DFT results

Task: estimate the LDA result for Br on the Se site in SbSeCl (P63mc) (1/18 substitution) (remark: doubtful: it includes the strain energy of another functional's geometry).
Answer: ΔE_sub -0.02 eV

Q: What does r²SCAN+rVV10 give for the (110) facet of PbZrF6 (lead hexafluorozirconate) (Cmme) (9.3 Å slab)?
A: The EA is 3.00 eV.

Q: What does HSE06 give for Ba2UCoO6 (Fm-3m)?
A: The cell volume per atom is 14.5 Å^3/atom.

Task: estimate the r²SCAN result for Zr4Se3S (I4mm).
Answer: density of states within about 0.4 eV of the Fermi energy 0.574 states/eV per atom

Task: estimate the r²SCAN+D3(BJ) result for Zr on the W site in 2H-tungsten disulphide (P63/mmc) (1/8 substitution).
Answer: ΔE_sub -0.66 eV

Task: estimate the TM result for the (11-20) surface of WRuB4 (P-6m2) (8.7 Å film).
Answer: work function φ 4.78 eV

Q: What does r²SCAN give for KAg3ZrS4 (P-43m)?
A: The enthalpy of formation is -0.93 eV per atom.

Q: What does HSE06 give for Ti on the Lu site in LuCuO2 (P63/mmc) (1/8 substitution)?
A: The theoretical E_LUMO − E_HOMO is 2.779 eV, the total spin moment per cell is 1 μ_B and the largest atomic spin magnetic moment is 0.884 μ_B.